HSE run on Ag2HgGeSSe3 (space group Cm), +1% biaxial strain in the (001) plane, other dimensions held finished: calculated band-gap energy = 0.70 eV